First-principles data

CsVF3 (R-3m); r²SCAN+rVV10; net magnetic moment μ 0.0 Bohr magnetons per atom
Hg2PuF8 (C2); r2SCAN meta-GGA (remark: the magnetic order is undecided); max. atomic moment 3.50 μ_B; saturation magnetic polarisation Js 0.28 T; E(lowest non-FM order) − E(FM) 0.0 meV per magnetic atom
Ca3V2O8 (calcium orthovanadate) (C2/m); HSE06 hybrid DFT; calculated band gap Eg 5.1 eV [experiment: Ca3V2O8 (R3c): optical gap 3.5 eV (fundamental absorption boundary, optical absorption)]
BaOs2B2 (I4/mmm); DFT (PBE); average volume per atom 19 Å³/atom
Fe2VO5 (Cmc21); r²SCAN+U; average volume per atom 11 Å³/atom
(C6H8O4)(Br2) (P-1); r²SCAN+D4; net magnetic moment μ 0.0 Bohr magnetons per atom
NaMgScF6 (R3); r²SCAN+U; average volume per atom 13 Å³/atom
Ca2Ni4Zn13 (R3m); r2SCAN meta-GGA; net magnetic moment μ 0.0 Bohr magnetons per atom